| Formula | Symmetry | Case | Functional | Remark | Transition level (4+/2+) above Ev [eV] | Transition level (4+/2+) below Ec [eV] |
|---|---|---|---|---|---|---|
| anatase TiO2 | I41/amd | interstitial W | r²SCAN with HSE06 band edges | a lower state may be missing; spin-orbit coupling matters here, and is left out; less sure for a partly filled d or f shell; the host's gap is unsure | 3.13 | 0.50 |